Computed values

Compound; Symmetry; System; Method; Remark; Result
Pnma LaYO3(100)/Ia-3d Y3Al5O12(110) heterojunction; -; -; r²SCAN+rVV10 with HSE06 band edges; this method missed its lab check; conduction offset (film less substrate) 0.60 eV
cubic InPdY4; F-43m, No. 216; -; DFT-r2SCAN; -; electrons outside the atoms per formula unit 0.21
C; Fd-3m; Ir on C's site; r²SCAN with HSE06 band edges; -; "transition level above valence band (+1/0) 3.35 eV; transition level below conduction band (+1/0) 1.96 eV; transition level above valence band (0/-1) 4.45 eV; transition level below conduction band (0/-1) 0.86 eV"
rhombohedral Mg3Si9B36C; R3m, No. 160; at 600 K; DFT-r2SCAN; -; "lattice thermal conductivity 1.8 W/(m K); isotopically pure lattice thermal conductivity 1.8 W/(m K); lattice thermal conductivity in 100 nm grains 1.7 W/(m K); lattice thermal diffusivity 0.51 mm²/s; heat capacity weighted anharmonic linewidth percent of frequency 5.2"
tetragonal In2Ba3O6; I4/mmm, No. 139; La_Ba center, site 2a at 0 0 0, in the growth that favours it most; r²SCAN with HSE06 band edges; "further charges may be stable; Its formation energy is below zero at every Fermi level, so either the crystal takes up this defect in bulk, or a competing phase that would limit it isn't listed"; "formation energy with Fermi level at valence band top (charge +1) -2.29 eV; formation energy with Fermi level at valence band top (charge 0) -0.21 eV"
tetragonal IrNiFeW; I-4m2, No. 119; -; DFT-r2SCAN; -; "field gradient Vzz (Ir) -10.4 ×10²¹ V/m²; field gradient's asymmetry (Ir) 0.00; quadrupole coupling size (Ir) 206 MHz; highest NQR line (Ir) 103 MHz"
Fm-3m Au(110) on top of I23 Bi12SiO20(110); -; -; r²SCAN+rVV10 with HSE06 band edges; this method failed a lab check: a barrier's change between two metals on one substrate; electron barrier 0.84 eV
monoclinic Cr3AuO8; C2/m, No. 12; -; r²SCAN+U; -; "field gradient Vzz (Au) -30.5 ×10²¹ V/m²; field gradient's asymmetry (Au) 0.29; quadrupole coupling size (Au) 403 MHz; highest NQR line (Au) 204 MHz"
tetragonal Sc2La2Si2N; I4/mmm, No. 139; -; DFT-r2SCAN; -; net magnetic moment 0.00 μB per atom
monoclinic AuCuSe4; P21/m, No. 11; -; HSE06+SOC; -; undoped Seebeck coefficient (second, 900 K) 269 μV/K
tetragonal Fe2CaSi2B; P4/mmm, No. 123; -; DFT-r2SCAN; -; Neel temperature 746 K
Mn2FeRh; I-4m2; -; r²SCAN+SOC; -; "orbital moments (spins along c, Fe) 0.060 μB; orbital moments (spins along c, Rh) 0.024 μB; orbital moments (spins along a, Fe) 0.068 μB; orbital moments (spins along a, Rh) 0.032 μB"
Ba2IrSbN; P4/mmm; 193Ir Mössbauer spectrum; r²SCAN+rVV10; -; "quadrupole splitting (Ir) -10.02 mm/s; field gradient Vzz (Ir) -65.0 ×10²¹ V/m²; field gradient's asymmetry (Ir) 0.00"
monoclinic P2Te4O13; P21/c, No. 14; -; r²SCAN+rVV10 and r²SCAN; -; "electron Frohlich coupling 6.83; hole Frohlich coupling 4.62; hole polaron binding 292 meV"
VCrMn2; P4/mmm; -; r²SCAN+SOC; -; "orbital moments (spins along c, Cr) -0.015 μB; orbital moments (spins along c, Mn) 0.008 μB; orbital moments (spins along a, Cr) -0.015 μB; orbital moments (spins along a, Mn) 0.008 μB"
trigonal Mg2SiO4; P-3m1, No. 164; Mg_i center, in the growth that favours it most; r²SCAN with HSE06 band edges; further charges may be stable; formation energy with Fermi level at valence band top (charge +2) -6.07 eV
La2MgTiO6; P21/c; Zr on La's site; DD-RSH-CAM; further charges may be stable; transition level below conduction band (+1/0) 1.73 eV
(O2)RhF6; P-1; -; r²SCAN+rVV10; -; "site moments (Rh) 1.20 μB; site moments (O) -0.45 μB"
V6Ru5Pt; Immm; -; DFT-r2SCAN; -; states at the Fermi level 0.98 per eV per atom
monoclinic MgAuSe2O6; C2/m, No. 12; Au-197 Mossbauer data; DFT-r2SCAN; -; "quadrupole splitting (Au) 2.41 mm/s; field gradient Vzz (Au) 22.5 ×10²¹ V/m²; field gradient's asymmetry (Au) 0.25"
rhombohedral Al4IrRuNi2; R-3m, No. 166; -; DFT-r2SCAN; -; "shear modulus 67.7 GPa; Young's modulus 182 GPa; Poisson ratio 0.35; universal anisotropy index 3.6"
orthorhombic IrScB4; Pbam, No. 55; -; DFT-r2SCAN; -; "field gradient Vzz (Ir) -3.68 ×10²¹ V/m²; field gradient's asymmetry (Ir) 0.57"
cubic Pd20Y3P6; Fm-3m, No. 225; -; DFT-r2SCAN; -; permittivity at 633 nm (ε1) -1.7
tetragonal Co2FeCr; P4/mmm, No. 123; -; r²SCAN+SOC; -; "magnetic anisotropy constant 0.16 MJ/m³; magnetic anisotropy energy 0.012 meV per magnetic atom; magnetic anisotropy field 0.86 T; magnetic hardness parameter 0.95; bound on the energy product 45 kJ/m³"
Cs2HgO2; I4/mmm; -; r²SCAN+rVV10; -; "quadrupole coupling size (Hg) 766 MHz; highest NQR line (Hg) 383 MHz"
Mn2VAl; P4/mmm; -; r²SCAN+SOC; -; "orbital moments (spins along c, Mn) 0.010 μB; orbital moments (spins along a, Mn) 0.011 μB"
Ca5Al2Sn; I4/mcm; -; DFT-r2SCAN; -; net magnetic moment 0.00 μB per atom
monoclinic RuRb4O5; C2, No. 5; -; DFT-r2SCAN; -; hole mass (at 19° from c) 14 m_e
orthorhombic Sn2InPtBa; Imm2, No. 44; -; DFT-r2SCAN; -; "field gradient Vzz (Pt) 2.24 ×10²¹ V/m²; field gradient's asymmetry (Pt) 0.90"
beta-ZrI2; -; holes in the valence band; r²SCAN+SOC; The undoped crystal's own electrons and holes change the coefficient by 10 μV/K or more up to 10¹⁸ per cm³ at 300 K, up to 10²⁰ at 600 K and up to 10²⁰ at 900 K, and the second set's often at heavier doping and lower temperature too. Those values, of which some even have their sign reversed, hang on the gap, and on giving electrons and holes the same relaxation time. r2SCAN usually makes a gap too narrow. HSE06 gives these bands a gap of 0.65 eV; Seebeck coefficient at 600 K (doping 1e+18 per cm³) -9 μV/K
KHgRuCl6; P312; -; r²SCAN+rVV10; -; "mean Bader basin volume (K) 21.4 Å³; mean Bader basin volume (Hg) 20.8 Å³; mean Bader basin volume (Ru) 13.2 Å³; mean Bader basin volume (Cl) 30.7 Å³"
SrNiIrSn2; I-4m2; 193Ir Mössbauer spectrum; DFT-r2SCAN; -; "quadrupole splitting (Ir) -1.35 mm/s; field gradient Vzz (Ir) -8.76 ×10²¹ V/m²; field gradient's asymmetry (Ir) 0.00"